Computed values

[ωB97M-V/SMD//B3LYP-D4 with no outer waters] aqueous [Cu(H3SiO4)2(H2O)4], octahedral, doublet, ligand bound by 2 O, protonated at O ×6; ligand, in any protonation state: silicate: lowest Wiberg bond order from Cu to the ligand's O = 0.24, highest Wiberg bond order from Cu to the ligand's O = 0.25, min. Cu–O(aqua) Wiberg bond order (WBO) = 0.05, Cu–H₂O Wiberg bond order (highest value) = 0.15